Relaxed structures from a DFT study of these cases:
- the reaction Zn* + SMe2(g) → Zn(SMe2)* at a top Zn atom (originally bonded to 4 Cl) on δ-ZnCl2(100)
- the reaction Zn(SMe2)* + 2 Cl* → Zn vacancy + ZnCl2(SMe2)(g) at a top Zn atom (originally bonded to 4 Cl) on δ-ZnCl2(100)
- the reaction Zn* + 2 Cl* → Zn vacancy + ZnCl2(g) at a top Zn atom (originally bonded to 4 Cl) on δ-ZnCl2(100)
- the reaction Zn* + 2 Cl* + SMe2(g) → Zn vacancy + ZnCl2(SMe2)(g) at a top Zn atom (originally bonded to 4 Cl) on δ-ZnCl2(100)
- the vacancy left by removing a top Zn atom (originally bonded to 4 Cl) and 2 Cl on δ-ZnCl2(100)
- the etch reaction ZnCl2(s) + SMe2(g) → ZnCl2(SMe2)(g) of bulk ZnCl2 (Pna21)
- a top Zn atom (originally bonded to 4 Cl) carrying 1 SMe2 on δ-ZnCl2(100)

They can include metastable forms and reference structures, such as a clean host or a free molecule. Learned potentials proposed many of the starting structures, and made any amorphous part.

A slab (C2Cl48H6SZn24), relaxed in r2SCAN+rVV10 with the first 25 atoms held:
81
Lattice="14.2558 0 0 6.3256 12.7756 0 0 0 30" pbc="T T F"
Cl 6.195 4.799 6
Cl 2.006 2.344 6.452
Cl 12.91 4.214 7.251
Cl 17.442 6.959 7.283
Cl 15.6 10.086 7.442
Zn 5.166 5.854 7.519
Cl 10.482 6.869 7.508
Cl 8.412 10.094 7.647
Cl 7.174 0.684 7.755
Zn 14.795 3.113 7.762
Cl 14.066 0.387 8.644
Zn 17.054 8.763 8.643
Zn 15.07 12.024 8.582
Zn 12.102 5.801 8.713
Zn 9.831 8.683 8.748
Cl 10.554 0.621 8.873
Cl 4.771 3.65 9.021
Cl 8.427 3.988 9.052
Cl 6.236 7.026 9.148
Cl 18.858 10.069 9.106
Zn 7.963 11.846 9.054
Zn 6.776 2.445 9.185
Cl 13.71 7.322 9.242
Cl 11.514 10.148 9.256
Cl 3.399 0.429 9.473
Zn 18.571 12.204 9.762
Cl 15.349 3.52 9.911
Zn 3.105 2.533 10.234
Zn 7.911 5.894 10.184
Zn 13.249 9.259 10.391
Cl 11.503 4.512 10.5
Cl 16.602 7.697 10.631
Cl 14.699 11.054 10.59
Cl 9.36 7.573 10.694
Cl 7.598 10.685 10.98
Cl 6.278 1.268 11.064
Cl 18.712 12.605 12.004
Cl 7.1 5.147 12.186
Cl 9.386 2.232 12.343
Cl 5.48 8.445 12.278
Cl 3.54 3.022 12.426
Cl 14.548 5.614 12.358
Zn 12.389 4.983 12.531
Zn 17.511 8.196 12.637
Cl 13.397 8.944 12.636
Cl 10.86 11.694 12.848
Zn 8.66 11.325 12.894
Zn 7.296 1.625 13.04
Cl 1.13 0.384 13.52
Cl 16.485 10.013 13.523
Cl 10.981 6.43 13.579
Cl 12.631 3.116 13.812
Zn 18.11 11.527 13.929
Cl 13.877 12.394 14.063
Zn 2.664 1.907 14.213
Cl 17.479 6.537 14.2
Cl 8.555 9.419 14.159
Zn 10.544 2.391 14.272
Zn 6.446 8.649 14.299
Zn 7.584 4.856 14.398
Zn 15.438 5.549 14.437
Zn 12.446 7.943 14.422
Cl 6.281 2.963 14.575
Zn 11.836 11.862 15.078
Cl 10.893 0.39 15.315
Cl 5.327 10.416 15.289
Cl 15.854 3.557 15.444
Cl 9.432 4.009 15.484
Cl 6.734 6.682 15.481
Cl 3.922 0.755 15.721
Cl 14.017 6.842 15.698
Cl 11.566 9.562 15.71
H 14.874 11.344 16.432
H 7.861 1.101 16.546
H 13.966 10.051 17.262
C 14.278 11.092 17.308
C 7.201 0.966 17.402
H 6.391 1.691 17.359
S 12.784 12.101 17.362
H 14.849 11.265 18.22
H 7.753 1.082 18.334

A slab (C2Cl48H6SZn24), relaxed in r2SCAN+rVV10 with the first 25 atoms held:
81
Lattice="14.2558 0 0 6.3256 12.7756 0 0 0 30" pbc="T T F"
Cl 6.195 4.799 6
Cl 2.006 2.344 6.452
Cl 12.91 4.214 7.251
Cl 17.442 6.959 7.283
Cl 15.6 10.086 7.442
Zn 5.166 5.854 7.519
Cl 10.482 6.869 7.508
Cl 8.412 10.094 7.647
Cl 7.174 0.684 7.755
Zn 14.795 3.113 7.762
Cl 14.066 0.387 8.644
Zn 17.054 8.763 8.643
Zn 15.07 12.024 8.582
Zn 12.102 5.801 8.713
Zn 9.831 8.683 8.748
Cl 10.554 0.621 8.873
Cl 4.771 3.65 9.021
Cl 8.427 3.988 9.052
Cl 6.236 7.026 9.148
Cl 18.858 10.069 9.106
Zn 7.963 11.846 9.054
Zn 6.776 2.445 9.185
Cl 13.71 7.322 9.242
Cl 11.514 10.148 9.256
Cl 3.399 0.429 9.473
Zn 18.57 12.203 9.757
Cl 15.349 3.516 9.913
Zn 3.108 2.535 10.236
Zn 7.899 5.885 10.197
Zn 13.253 9.262 10.385
Cl 11.502 4.525 10.508
Cl 16.607 7.696 10.632
Cl 14.705 11.051 10.588
Cl 9.35 7.567 10.694
Cl 7.598 10.671 10.972
Cl 6.283 1.278 11.069
Cl 18.693 12.604 11.998
Cl 7.082 5.115 12.192
Cl 9.402 2.234 12.34
Cl 5.497 8.433 12.277
Cl 3.558 3.039 12.425
Cl 14.546 5.625 12.358
Zn 12.383 5.001 12.541
Zn 17.527 8.189 12.635
Cl 13.406 8.954 12.632
Cl 10.855 11.696 12.808
Zn 8.649 11.343 12.879
Zn 7.321 1.613 13.043
Cl 1.109 0.419 13.431
Cl 16.496 10 13.527
Cl 10.991 6.465 13.588
Cl 12.63 3.131 13.812
Zn 18.109 11.528 13.928
Cl 13.9 12.349 13.996
Zn 2.626 1.932 14.181
Cl 17.487 6.53 14.199
Cl 8.56 9.458 14.179
Zn 10.543 2.397 14.279
Zn 6.461 8.648 14.298
Zn 7.571 4.825 14.407
Zn 15.436 5.567 14.435
Zn 12.462 7.971 14.427
Cl 6.315 2.903 14.623
Zn 11.833 11.892 15.012
Cl 10.907 0.394 15.313
Cl 5.335 10.418 15.282
Cl 15.834 3.567 15.436
Cl 9.453 4.038 15.47
Cl 6.745 6.678 15.473
Cl 3.831 0.712 15.68
Cl 14.029 6.87 15.703
Cl 11.608 9.616 15.715
H 14.991 11.551 16.548
H 13.901 10.296 17.199
S 12.914 12.496 17.155
C 14.265 11.315 17.324
H 11.552 10.858 18.283
H 14.725 11.445 18.302
C 11.804 11.905 18.447
H 10.905 12.516 18.399
H 12.284 12.037 19.415

A molecule (C2Cl2H6SZn), relaxed in r2SCAN+rVV10:
12
C2Cl2H6SZn
Zn -0.289 -1.692 -1.268
Cl -0.54 -0.898 -3.218
Cl 0.367 -3.381 -0.164
S -0.876 0.021 0.307
C 0.394 -0.196 1.569
C -0.312 1.512 -0.537
H 0.215 -1.167 2.026
H 1.386 -0.193 1.12
H 0.304 0.594 2.312
H -0.947 1.631 -1.413
H -0.422 2.367 0.127
H 0.721 1.402 -0.861
